Simulation summary

formula	space group	system	theory	remark	E_f [eV per atom]
monoclinic TiTa2VC2	Pm, monoclinic	-	PET-MAD-S 1.6 (machine-learned potential)	-	-0.70
trigonal In2GaAs2Sb	P3m1, trigonal	-	PET-OMat-S (machine-learned potential)	-	-0.16
monoclinic PtNiSiGe	Pm, monoclinic	1 + 1 superlattice	PBE	doubtful: it includes the strain energy of another functional's geometry	-0.40
hexagonal TiSiC2	P63mc, hexagonal	-	MS2	doubtful: it includes the strain energy of another functional's geometry	-0.06
ScY2GaN4	R-3m	-	PBEsol	-	-1.40
ordered In0.5Ga0.5O	-	atomically thin sheet	PBE+D3(BJ)	-	-1.18
rhombohedral TaNbVC2	R3m, rhombohedral	-	r2SCAN	-	-0.64
TiRuNiAl	P4mm	-	r2SCAN	doubtful: it includes the strain energy of another functional's geometry	-0.71
NiIr	Pmmm	3 + 3 superlattice	PET-OMat-S (machine-learned potential)	-	0.04
ZrSnSi4C2Ge4	Pmm2	2 + 2 superlattice	SevenNet-0 (machine-learned potential)	-	0.17
orthorhombic ordered Mo0.5W0.5GeSi	Amm2, orthorhombic	1 + 1 superlattice	PBE	doubtful: it includes the strain energy of another functional's geometry	-0.17
hexagonal ordered Ta0.5Nb0.5PbS2	P-6m2, hexagonal	1 + 1 superlattice	PET-OMAD-S (machine-learned potential)	-	-0.97